First-principles data

| formula | symmetry | case | functional | remark | isotropic ¹⁹⁷Au hyperfine coupling a [MHz] | axial ¹⁹⁷Au hyperfine coupling b (A∥ = a + 2b) [MHz] |
|---|---|---|---|---|---|---|
| alpha-quartz SiO2 | P3221 | interstitial Au, charge +2, spin 1/2, about C2 symmetry, nucleus: Au with 2 O at 2.04 Å, part of the defect and with the most spin | PBEsol on HSE06 geometries | transition-metal guests' couplings missed their lab check; the orbital term is left out, and may be large | 389 | 19.3 |